We ran r²SCAN+U on NiB2S4O16 [No. 15] and found that its hull distance is 0.0 meV/atom and its crystallographic density D_x is 2.86 g/cc.